DFT results

With PET-OMAD-S (machine-learned potential), we obtain for Cu3PSe4 (space group Pmn2_1, No. 31) ((100) in-plane biaxial strain of +1%) a strain energy of 1.479 meV per atom and a mean in-plane normal stress in the tension-positive convention of 1.163 GPa.
With MACE-MPA-0 (machine-learned potential), we obtain for CdSc2O4 (space group R3m) a lowest zone-centre optic mode frequency (negative when imaginary) of 51.92 cm-1.